SrHgS<sub>2</sub> (R-3m) by r2SCAN => V/N 34 Å^3/atom
BiTeSe<sub>4</sub> (P2/m) by optB86b-vdW => V/N 28 Å^3/atom
NdLuO3 (Pnma) by r2SCAN => V/N 14 Å^3/atom
Cu<sub>3</sub>Ti<sub>2</sub>Ta<sub>2</sub>O<sub>12</sub> (Pn-3) by r²SCAN+U => V/N 11 Å^3/atom